Simulation summary

[r²SCAN] SrMg2As2 (space group I4/mmm): E_form = -1.0 eV per atom
[rev-vdW-DF2] Cr₂Ni₃Pt₃ (space group No. 69) (remark: doubtful: it includes the strain energy of another functional's geometry): E_form = -0.1 eV per atom
[PET-OMat-S (machine-learned potential)] Ti₂TaC₃ (space group No. 71): E_form = -0.9 eV per atom
[BEEF-vdW] Rh2InSn (space group P4/mmm): E_form = -0.4 eV per atom
[rev-vdW-DF2] La4Pt2Cu5Ag (space group Fmm2) (remark: doubtful: it includes the strain energy of another functional's geometry): E_form = -0.5 eV per atom
[r²SCAN-L] Ba₂LaLuPd₄P₄ (space group No. 12) (remark: doubtful: it includes the strain energy of another functional's geometry): E_form = -1.2 eV per atom
[SevenNet-0 (machine-learned potential)] Fe₇Ni (space group No. 229): E_form = 0.0 eV per atom
[r²SCAN+D3(BJ)] KSr2O6I (space group R-3) (remark: doubtful: it includes the strain energy of another functional's geometry): E_form = -2.0 eV per atom